Calculations on ZrReSi (P-62m) with DFT (PBE) yield a theoretical density of 10.46 g/cm3, a formation energy with respect to competing phases of -136 meV/atom, a cohesion energy of 6.97 eV atom⁻¹ and a DOS at the Fermi level of 0.28 per eV per atom.

With DFT (PBE), we obtain for Ta2Ge (Pnma) a theoretical density of 14.03 g/cm3, a formation energy with respect to competing phases of 3 meV/atom, a cohesion energy of 6.99 eV atom⁻¹ and a DOS at the Fermi level of 0.38 per eV per atom.

With r2SCAN+U, we obtain for Ni9O10 (C2/m) a theoretical density of 6.36 g/cm3 and a DOS at the Fermi level of 0.158 per eV per atom.

Calculations on CaCoO3 (P21/c) with r2SCAN+U yield a theoretical density of 4.56 g/cm3 and a formation energy with respect to competing phases of 99 meV/atom.

With r2SCAN meta-GGA, we obtain for Na5Fe6Ge2As4 (Cmm2) a theoretical density of 4.42 g/cm3, a cohesion energy of 3.32 eV atom⁻¹ and a DOS at the Fermi level of 0.379 per eV per atom.

With r2SCAN meta-GGA, we obtain for Th2AlAs (Pmmn) (spin-paired calculation) a theoretical density of 8.64 g/cm3, a cohesion energy of 5.55 eV atom⁻¹ and a DOS at the Fermi level of 0.62 per eV per atom.

Calculations on Gd2Pt2Pb (P4/mbm) with r2SCAN meta-GGA yield a theoretical density of 13.20 g/cm3, a formation energy with respect to competing phases of -22 meV/atom, a cohesion energy of 5.54 eV atom⁻¹ and a DOS at the Fermi level of 0.44 per eV per atom.

Experimentally, CsSnCl3 (P21/c) has a density of 3.46 g/cm³ (monoclinic, single crystal, X-ray density). Calculations on monoclinic caesium tin chloride with r2SCAN+rVV10 yield a theoretical density of 3.59 g/cm3, a formation energy with respect to competing phases of -19 meV/atom and a cohesion energy of 3.36 eV atom⁻¹.